Computed values

interface between Ir2Si and GaSb(001) | r²SCAN with HSE06 band edges (remark: this method failed its lab check) | electron injection barrier 0.32 eV | hole injection barrier 0.22 eV
CuPd(110) on TeO2(101) (paratellurite structure) | r²SCAN+rVV10 with HSE06 band edges | electron injection barrier 1.62 eV
Nb3Os on ZnO(10-10) | r²SCAN with HSE06 band edges (remark: this method failed its lab check) | electron injection barrier 0.02 eV | hole injection barrier 2.48 eV
interface between LaSi and Si(001), with As segregated at the interface | r²SCAN with HSE06 band edges (remark: this method failed its lab check) | electron injection barrier 0.29 eV | hole injection barrier 0.83 eV
Rh(111)/HfSiO4(100) interface | r²SCAN+rVV10 with HSE06 band edges | electron injection barrier 3.34 eV
Pnma Pt2Ge3(100) on P63/mmc MoTe2(0001) | r²SCAN+rVV10 with HSE06 band edges (remark: this method failed a lab check: a barrier's change between two metals on one substrate) | electron injection barrier 0.62 eV | hole injection barrier 0.59 eV
Pm-3m YPt3(111) on a P3121 Se(10-10) substrate | r²SCAN+rVV10 with HSE06 band edges (remark: this method failed a lab check: a barrier's change between two metals on one substrate) | electron injection barrier 1.02 eV | hole injection barrier 0.55 eV
I41md NbP(101) on a C2/m SrBi2O4(100) substrate | r²SCAN+rVV10 with HSE06 band edges (remark: this method failed a lab check: a barrier's change between two metals on one substrate) | electron injection barrier 0.82 eV | hole injection barrier 2.71 eV
P63/mmc Ti3AlC2(0001) on a F-43m GaN(111)A substrate | r²SCAN+rVV10 with HSE06 band edges (remark: this method failed a lab check: a barrier's change between two metals on one substrate) | electron injection barrier 1.41 eV | hole injection barrier 1.59 eV
P63/mmc Ti2AlN(10-10) on a R-3m SrNiF6(11-20) substrate | r²SCAN+rVV10 with HSE06 band edges (remark: this method failed a lab check: a barrier's change between two metals on one substrate) | electron injection barrier 0.49 eV | hole injection barrier 3.34 eV
Cmcm HfTe5(010) on an Immm Sr2PdO3(001) substrate | r²SCAN+rVV10 with HSE06 band edges (remark: this method failed a lab check: a barrier's change between two metals on one substrate) | electron injection barrier 1.10 eV | hole injection barrier 0.93 eV
a-Ba0.7B0.3O1.15 on a Si substrate | r²SCAN with hybrid band edges (remark: a learned potential made the glass; this method failed its lab check) | ΔE_c (Ba0.7B0.3O1.15 relative to Si) 1.39 eV | ΔE_v (Si relative to Ba0.7B0.3O1.15) 2.564 eV
Fm-3m Co2FeAl(110) on a R-3m Ba3As2O8(01-12) substrate | r²SCAN+rVV10 with HSE06 band edges (remark: this method failed a lab check: a barrier's change between two metals on one substrate) | electron injection barrier 1.88 eV | hole injection barrier 4.39 eV
HfN on O-terminated diamond(001) | r²SCAN with HSE06 band edges (remark: this method failed its lab check) | electron injection barrier 3.80 eV | hole injection barrier 1.50 eV
interface between YRh5 and AlGaSb2(110) | r²SCAN with HSE06 band edges (remark: this method failed its lab check) | electron injection barrier 0.50 eV | hole injection barrier 0.35 eV
interface between Tl and InAs(110) | r²SCAN with HSE06 band edges (remark: this method failed a lab check: a barrier's change between two contacts on one III–V crystal; this method failed a lab check: a barrier's change between two nitrides or other such compounds on Si or Ge) | electron injection barrier -0.30 eV | hole injection barrier 0.55 eV